| crystal | system | theory | remark | result |
|---|---|---|---|---|
| gaseous 1,4-C6H4(NH2)2 | name: 1,4-diaminobenzene | G0W0@ωB97X-D3(BJ)//ωB97X-D3(BJ) | not checked against measurements | binding energy of occupied level 16 counted down from the HOMO, degenerate levels counted once 22.5 eV; binding energy of occupied level 17 counted down from the HOMO, degenerate levels counted once 23.3 eV; binding energy of occupied level 18 counted down from the HOMO, degenerate levels counted once 25.5 eV; binding energy of occupied level 19 counted down from the HOMO, degenerate levels counted once 28.2 eV |
| gaseous CF3COOH | name: trifluoroacetic acid | G0W0@ωB97X-D3(BJ)//ωB97X-D3(BJ) | not checked against measurements | binding energy of occupied level 16 counted down from the HOMO, degenerate levels counted once 38.8 eV |